Computed values

Calculations on the (110) surface of Nb4CrSi3 (I4/mcm) with r2SCAN yield a surface energy of 2.4 J/m².
Calculations on a Li2In5(001) slab (P4/mbm, #127) with r2SCAN yield a surface energy of 0.5 J/m².
With r2SCAN+rVV10, we obtain for a Cs6HgO2(0001) slab (P-31m, #162) a surface energy of 0.2 J/m².
With r2SCAN, we obtain for a Ba2La2MgZr3O12(11-2) slab (P1, #1) a surface energy of 1.2 J/m².
Calculations on an ordered Mg0.5Hg0.5SiP2(102) slab (I-4, #82) with r2SCAN+rVV10 yield a surface energy of 1.0 J/m².
Calculations on the (311) surface of SiS2 (Fd-3m) with r2SCAN yield a surface energy of 0.3 J/m².
Calculations on a gallium orthotantalate(110) slab (Pnc2, #30) with r2SCAN yield a surface energy of 1.6 J/m².
Calculations on a Pr2Ni(001) slab (C2/m, #12) (non-spin-polarized) with r2SCAN yield a surface energy of 0.8 J/m².
With r2SCAN, we obtain for the (131) surface of Co2Be3 (Cmcm) a surface energy of 2.6 J/m².
Calculations on a Ca3Bi4(101) slab (Fdd2, #43) with r2SCAN yield a surface energy of 0.5 J/m².
Calculations on a Sm3NiSi2(102) slab (Pnma, #62) with r2SCAN yield a surface energy of 1.2 J/m².
Calculations on an Ag2ZnBr2Cl2(101) slab (Pmn2_1, #31) with r2SCAN+rVV10 yield a surface energy of 0.2 J/m².
Calculations on the (20-3) surface of NbCl4 (C2/m) with r2SCAN+rVV10 yield a surface energy of 0.1 J/m².
Calculations on the (001) surface of CuIn3P2S2 (P-4m2) with r2SCAN (remark: may be polar) yield a surface energy of 0.9 J/m².
Calculations on the (0001) surface of Sc3Rh4Zn (R-3m) with r2SCAN yield a surface energy of 2.0 J/m².
With r2SCAN+rVV10, we obtain for the (11-1) surface of La2SnO5 (C2/c) a surface energy of 1.0 J/m².
Calculations on a Zr3Ge2(310) slab (P4/mbm, #127) with r2SCAN yield a surface energy of 1.9 J/m².
Calculations on the (130) surface of Sc6Ni2Pd (Immm) (no spin) with r2SCAN yield a surface energy of 1.4 J/m².
Calculations on a LiMgP(111) slab (P-43m, #215) with r2SCAN yield a surface energy of 0.6 J/m².
With r2SCAN, we obtain for an indium titanate(101) slab (Pnma, #62) a surface energy of 0.9 J/m².
Calculations on a LuPtSi(100) slab (Pnma, #62) with r2SCAN yield a surface energy of 1.8 J/m².
Calculations on a Hf3As2(201) slab (Pnma, #62) with r2SCAN yield a surface energy of 1.7 J/m².
Calculations on a HgBi2(01-12) slab (P-3m1, #164) with r2SCAN+rVV10 (remark: perhaps lowered by a distortion) yield a surface energy of 0.4 J/m².
With PBEsol, we obtain for a ZrCu4Ag(111) slab (F-43m, #216) a surface energy of 1.8 J/m².
Calculations on a chalcopyrite magnesium silicon arsenide(102) slab with r2SCAN+rVV10 yield a surface energy of 0.9 J/m².
With r2SCAN+rVV10, we obtain for a PbLa2Te4(40-1) slab (C2/m, #12) a surface energy of 0.4 J/m².
With r2SCAN+rVV10, we obtain for a LuWN2(010) slab (P-1, #2) a surface energy of 2.2 J/m².
Calculations on a NiAs2O4(110) slab (P4_2/mbc, #135) with r2SCAN yield a surface energy of 0.4 J/m².
With PBEsol, we obtain for a Sr5Hg2(201) slab (C2/c, #15) a surface energy of 0.5 J/m².
Calculations on a NaTaN2(0001) slab (R-3m, #166) with r2SCAN+rVV10 yield a surface energy of 1.4 J/m².
With r2SCAN, we obtain for an AsIO5(11-2) slab (C2/c, #15) a surface energy of 0.2 J/m².
Calculations on a stannite-type Cu2HgSiTe4(101) slab with r2SCAN yield a surface energy of 0.3 J/m².